First-principles data

amorphous indium gallium oxide with an atomic In:Ga ratio of 1:5, O vacancy (charge +1; the missing O was bonded to 3 Ga; nearest metals Ga at 1.8 Å, Ga at 1.8 Å, Ga at 2.1 Å, Ga at 3.6 Å and Ga at 3.7 Å) by HSE06 (remark: not checked against measurements; a learned potential made the glass) → relative energy referenced to the average of the two adjacent charge states (if positive, not stable at any Fermi level) 1.04 eV
Sn–Tl pair (neutral atoms, isolated), head-on approach along the lowest potential curve found, at the stated c.m. energy by scalar-relativistic CCSD(T) (remark: not checked against measurements; lacks spin-orbit coupling, which matters here) → distance of closest approach at 1 eV 2.174 Å, distance of closest approach at 3 eV 2.037 Å, distance of closest approach at 10 eV 1.809 Å, distance of closest approach at 30 eV 1.564 Å, distance of closest approach at 100 eV 1.287 Å
7.6×10²⁰ cm⁻³ Ga-doped SiC (polytype 3C, F-43m, Si-site dopant fraction 1.56%), ordered neutral dopants, r2SCAN lattice parameters of the pristine host, site symmetry -43m by r²SCAN (remark: not checked against measurements) → average bond length around Ga 1.997 Å, off-centre displacement of gallium 0.00 Å, average first-shell distance around the replaced atom in the undoped lattice 1.887 Å
amorphous indium gallium oxide with an atomic In:Ga ratio of 1:1, O atom (bonded to 1 In and 2 Ga at 1.78 to 2.05 Å), pristine structure from quench run 1 by HSE06 on r2SCAN geometries (remark: such values missed their lab check; a learned potential made the glass) → ¹⁷O quadrupolar coupling constant C_Q -4.37 MHz